[PBEsol+DMFT] Fe2AlS2 (I4/mmm), on the lattice of Fe2TlS2: largest paramagnetic-state d-shell local moment at long times = 0.226 Bohr magnetons, max. instantaneous d moment = 1.827 Bohr magnetons, effective mass enhancement = 1.351
[r2SCAN meta-GGA] tetragonal CuIr3 (I4/mmm): near-Fermi-level density of states (DOS, window half-width ≈ 0.2 eV) = 0.917 states/eV per atom, average electron speed at the Fermi level = 4.246 10⁵ m/s